Simulation summary

At the r²SCAN level, Y2Pd3AuSi4 [P-4m2, no. 115] shows a ħω_p of 5.22 eV, a v_F,rms of 7.58 ×10⁵ m/s, an electrical resistivity times electron MFP of 13.8 ×10⁻¹⁶ Ω m², a ħω_p,min of 4.24 eV, a highest plasma frequency ω_p in any direction of 5.65 eV and a ρλ product along the best axis of 11.8 ×10⁻¹⁶ Ω m². According to r²SCAN, Pd5In2 [Pnma] has a ħω_p of 3.43 eV, a v_F,rms of 5.34 ×10⁵ m/s, an electrical resistivity times electron MFP of 24.1 ×10⁻¹⁶ Ω m², a ħω_p,min of 3.24 eV, a highest plasma frequency ω_p in any direction of 3.56 eV and a ρλ product along the best axis of 22.6 ×10⁻¹⁶ Ω m².